DFT results

Zr at the Al position neighboring Ca at the Al position (Zr(Al)–Ca(Al)) in wurtzite aluminum nitride (space group P63mc) (charge +1, spin 1/2, about C1 symmetry, nucleus: Ca with 5 N at 2.16 to 2.76 Å, part of the defect, 2.19 Å from the atom with the most spin) was studied in PBEsol on HSE06 geometries (remark: the sign means little, as η is near 1), where its quadrupole coupling constant e²qQ/h of ⁴³Ca equals 2.74 MHz.